DFT results

CdHg3Mg8S12 [P1], (-132) surface by DFT (r2SCAN) → E_surf 0.55 J/m²
TiTaSe4 [P2/m], (001) surface by r2SCAN+rVV10 → E_surf 0.19 J/m²
Pu2Al3Si4 [Cmce], (011) surface by DFT (r2SCAN) → E_surf 1.19 J/m²
Ti2Ga [P63/mmc], (11-20) surface by DFT (r2SCAN) → E_surf 1.96 J/m²
AsSZr [P4/nmm], (110) surface by r2SCAN+rVV10 → E_surf 0.73 J/m²
Cu2ZnGeSe4 [I-4], (123) surface by r2SCAN+rVV10 (remark: may be polar) → E_surf 0.65 J/m²
Ba3IrMn2O9 [R-3m], (10-14) surface by DFT (r2SCAN) → E_surf 1.01 J/m²
Se4Tb3 [I-43d], (111) surface by r2SCAN+rVV10 (remark: perhaps lowered by a distortion) → E_surf 0.77 J/m²